Calculated properties

Ni9MoTi2 (space group P4/mmm) | r2SCAN | formation enthalpy: -0.24 eV atom⁻¹
CoMgSc2C (space group P4/mmm) | r2SCAN | bare plasma frequency ωpl: 2.47 eV | rms Fermi velocity ⟨v_F²⟩^(1/2): 3.19 ×10⁵ m/s | figure of merit ρ0λ: 28.0 ×10⁻¹⁶ Ω m² | plasma frequency along the direction where it is lowest: 1.54 eV | Drude plasma energy (maximum over directions): 2.82 eV | best-axis ρλ: 21.8 ×10⁻¹⁶ Ω m²